Ti4Mo3Al9 [P4/mmm], point defect Mg_Ti (site 2 of 3), site fraction 1/8 | DFT-r2SCAN | density of states within about 0.4 eV of the Fermi level: 0.583 states/eV per atom
KV2Br5Cl [Cm] | DFT (LDA) (remark: doubtful: it includes the strain energy of another functional's geometry) | energy of mixing from KV2Cl6 and KV2Br6 in the P-31m structure: -0.438 meV/atom
arsenopyrite-type FeAsSe, (0 1 0) face, film thickness 5.8 Å | DFT-HSE06 | theoretical smallest direct gap: 1.284 eV; vs expt.: bulk FeAsSe (arsenopyrite type, P21/c): band gap 0.6 eV (ceramic, thermal gap, from data at 600-900 K, resistivity versus temperature)
PdAu3In2 [C2/m], (1 0 0) face, film thickness 17.8 Å | DFT (LDA) | work function: 4.5 eV
merenskyite (PdTe2), point defect Ca_Pd, site fraction 1/9 | mBEEF (remark: doubtful: it includes the strain energy of another functional's geometry) | substitution energy: 0.2 eV
Cu2HfS3 [P2_1/m], (1 0 0) face, film thickness 12.1 Å | DFT-PBEsol | ionization energy: 4.9 eV
Cs2Al2P2S [C2/m], (0 1 0) face, film thickness 9.9 Å | DFT-PBEsol | ionization energy: 3.8 eV
Ta2CN [Cmc2_1] | DFT-PBEsol | density of states within about 0.2 eV of the Fermi level: 0.507 states/eV per atom
Hg2Zn3Se4Te [Imm2], (0 1 0) face, film thickness 6.3 Å | GAM | electron affinity: 4.1 eV
γ-TeO2, (1 0 0) face, film thickness 10.7 Å | DFT (LDA) (remark: doubtful: it includes the strain energy of another functional's geometry) | surface energy: 0.7 J/m2
HfPdSi [P-62m] | r2SCAN+rVV10+SOC (remark: doubtful: it includes the strain energy of another functional's geometry) | energy of formation: -0.9 eV/atom
Sc4SiTe3 [P2/c], Se substituting for Te (site 1 of 3), 1 in 12 | DFT-r2SCAN | substitution energy: -1.0 eV
Ga2SnI6 [R3], sheet, 4 monolayers | HSE06+D3 | theoretical smallest direct gap: 2.745 eV | hole mass (harmonic mean over directions): 9.296 m_e
CuV2F12, sheet | DFT-PBEsol | electron affinity: 7.3 eV
Ta2NiPd11Al2 [I4/mmm] | DFT-r2SCAN | theoretical band gap: 0.0 eV
Ca3NTe [Pm-3m], point defect v_Te⁰, 40-atom simulation cell, with respect to the elemental phases | DFT-r2SCAN | defect formation energy: 3.9 eV